Computed values

Ca2 Cu1 Fe1 O3 S1 [P4/nmm], (100) face, 7.5 Å thick film / PBEsol / near-Fermi-level density of states (DOS, window half-width ≈ 0.2 eV) 0.275 states/eV per atom / spin polarisation in the vicinity of the Fermi level -49.94 % / largest local magnetic moment (spin contribution) 3.493 Bohr magnetons
TiNi4 [I4/m], (110) surface, 15.9 Å film / MS1 / near-Fermi-level density of states (DOS, window half-width ≈ 0.2 eV) 1.176 states/eV per atom
Ga1 Pd1 Y2 [P4/mmm], (110) face, 9.9 Å thick film / HISS (remark: doubtful) / near-Fermi-level density of states (DOS, window half-width ≈ 0.2 eV) 0.464 states/eV per atom
Nb2 Si2 Ta1 [P4/mbm], (100) face, 6.7 Å thick film / HSE06 / near-Fermi-level density of states (DOS, window half-width ≈ 0.2 eV) 0.676 states/eV per atom
Fe, thin film exposing the (0001) face, about 8 Å thick, with silver in place of the outermost iron / PBEsol / near-Fermi-level density of states (DOS, window half-width ≈ 0.2 eV) 0.815 states/eV per atom / spin polarisation in the vicinity of the Fermi level 39.28 % / largest local magnetic moment (spin contribution) 0.565 Bohr magnetons
Y3NiIn2Ga3 [P-62m], (10-10) surface, 12.3 Å film / HSE06 / near-Fermi-level density of states (DOS, window half-width ≈ 0.2 eV) 0.428 states/eV per atom
As1 Ti2 [I4/mmm] / optB88-vdW / near-Fermi-level density of states (DOS, window half-width ≈ 0.2 eV) 0.732 states/eV per atom
SrMgZnGe2 [I-4m2], (100) surface, 8.8 Å film / r²SCAN+SOC / near-Fermi-level density of states (DOS, window half-width ≈ 0.2 eV) 0.317 states/eV per atom
Ir2 Rh1 [Immm] / optB86b-vdW / near-Fermi-level density of states (DOS, window half-width ≈ 0.2 eV) 0.995 states/eV per atom / mean carrier speed at the Fermi energy 5.499 10⁵ m/s
S2 Se2 Sn1 Zr1 [C2/m] / LDA / near-Fermi-level density of states (DOS, window half-width ≈ 0.2 eV) 0.256 states/eV per atom
C1 Zr3 [R-3m], (11-20) face, 9.7 Å thick film / r²SCAN / near-Fermi-level density of states (DOS, window half-width ≈ 0.2 eV) 1.103 states/eV per atom
Ir6 Ti5 V1 [Immm], (001) face, 18.2 Å thick film / PBEsol / near-Fermi-level density of states (DOS, window half-width ≈ 0.2 eV) 0.885 states/eV per atom
Mo1 Ta6 [R-3], (10-11) face, 8.2 Å thick film / PBEsol / near-Fermi-level density of states (DOS, window half-width ≈ 0.2 eV) 1.143 states/eV per atom
Cr1 Ta12 [R-3m], (10-11) face, 9.2 Å thick film / r²SCAN / near-Fermi-level density of states (DOS, window half-width ≈ 0.2 eV) 1.037 states/eV per atom
Mo1 Ta3 [Pmma], (100) face, 11.5 Å thick film / PBEsol / near-Fermi-level density of states (DOS, window half-width ≈ 0.2 eV) 1.113 states/eV per atom
Hf1 Ni4 P2 [P42/mnm], (001) face, 7.1 Å thick film / r²SCAN+rVV10 / near-Fermi-level density of states (DOS, window half-width ≈ 0.2 eV) 0.660 states/eV per atom
Ag2 Ca4 Sr1 [P21/m], (100) face, 7.7 Å thick film / PBEsol / near-Fermi-level density of states (DOS, window half-width ≈ 0.2 eV) 0.818 states/eV per atom
Ag1 Au2 Nb1 [P4/mmm], (110) face, 4.1 Å thick film / PBEsol / near-Fermi-level density of states (DOS, window half-width ≈ 0.2 eV) 0.809 states/eV per atom
Ag1 Zr4 [I4/mmm], (101) face, 9.4 Å thick film / MS-PBEl / near-Fermi-level density of states (DOS, window half-width ≈ 0.2 eV) 1.187 states/eV per atom
Ag1 Cu2 [I4/mmm], (110) face, 9.6 Å thick film / PBEsol / near-Fermi-level density of states (DOS, window half-width ≈ 0.2 eV) 0.263 states/eV per atom
La1 Pd4 Sn6, thin film exposing the (001) face, slab thickness of about 10 Å, indexed in the ordered cell, Sn atoms nearest the surface replaced with Ge / HSE06 (remark: doubtful) / near-Fermi-level density of states (DOS, window half-width ≈ 0.2 eV) 0.261 states/eV per atom
Sc7Ge2Te2 [Imm2], (010) surface, 20.6 Å film / HSE06 / near-Fermi-level density of states (DOS, window half-width ≈ 0.2 eV) 0.601 states/eV per atom
Ir1 Ru2 Si3 [P4/mmm], (110) face, 10.4 Å thick film / HSE06 / near-Fermi-level density of states (DOS, window half-width ≈ 0.2 eV) 0.216 states/eV per atom
Te1 Ti5 [Cmmm], (100) face, 6.0 Å thick film / HSE06 / near-Fermi-level density of states (DOS, window half-width ≈ 0.2 eV) 0.855 states/eV per atom
Sc3Hf2ZrN6 [C2/m], (010) surface, 4.8 Å film / r²SCAN / near-Fermi-level density of states (DOS, window half-width ≈ 0.2 eV) 0.513 states/eV per atom
La3 N6 Ta2 [I4/mmm], (101) face, 11.9 Å thick film / optB88-vdW / near-Fermi-level density of states (DOS, window half-width ≈ 0.2 eV) 0.170 states/eV per atom
Ca3 Mg4 [P63/m], (0001) face, 13.6 Å thick film / HSE06 / near-Fermi-level density of states (DOS, window half-width ≈ 0.2 eV) 0.658 states/eV per atom
C4 Hf2 Mo1 Nb1 [R3m], (11-20) face, 8.0 Å thick film / PBEsol / near-Fermi-level density of states (DOS, window half-width ≈ 0.2 eV) 0.383 states/eV per atom
P1 Pd1 Ti1, thin film exposing the (001) face, approximately 11 Å thick, indexed in the unit cell of the ordered structure / WC / near-Fermi-level density of states (DOS, window half-width ≈ 0.2 eV) 0.912 states/eV per atom
Cu1 Ru4 Zr5 [P4/mmm], (101) face, 12.6 Å thick film / r²SCAN / near-Fermi-level density of states (DOS, window half-width ≈ 0.2 eV) 0.615 states/eV per atom
Ag1 Al1 Cu2 [Pmmn] / PBEsol / near-Fermi-level density of states (DOS, window half-width ≈ 0.2 eV) 0.325 states/eV per atom / VRH shear modulus G 42.01 GPa / VRH Young's modulus 114.4 GPa / ν_VRH 0.361 / longitudinal wave speed c_L in a polycrystal 4.886 km s⁻¹ / v_t (polycrystal) 2.276 km s⁻¹
Au5 Cu2 [C2/c], (001) face, 3.6 Å thick film / r²SCAN+SOC / near-Fermi-level density of states (DOS, window half-width ≈ 0.2 eV) 0.364 states/eV per atom